Simulation summary

Au$_{9}$Sn$_{2}$W (R3, No. 146), widely separated impurity pair by DFT-PBEsol (remark: doubtful) => pairwise interaction energy ΔE$_{int}$ (positive = repulsive) -0.543 eV
Mn5Si3-type Si$_{3}$Zr$_{5}$ (P6$_{3}$/mcm, No. 193), $\mathrm{Pt_{Si}}$ center, substitution level 1/12 by DFT (r2SCAN) => energy of substitution 0.48 eV